We ran r2SCAN with half a core hole on an O atom (of a hydroxyl; neighbours In at 2.06 Å (which has 4 O), In at 2.30 Å (5 O); H at 0.968 Å; 0.97 Å from the defect) at interstitial H (charge +1; as a hydroxyl; nearest metals In at 2.6 Å, In at 2.6 Å, Zn at 3.7 Å, Zn at 3.7 Å and Zn at 3.8 Å) in a-InGaZnO4 at a low density of 4.75 g/cm³ (convolved with a 1 eV broadening function, energies calibrated on the observed peak of ZnO) (remark: such values missed their lab check; a learned potential made the glass) and found that its peak energy of the O K-edge absorption (5th of 5 peaks) is 546.8 eV.